First-principles data

Q: What does DFT (PBEsol) give for SiS2-type BeCl2?
A: The mean electron mass is 0.66 m_e.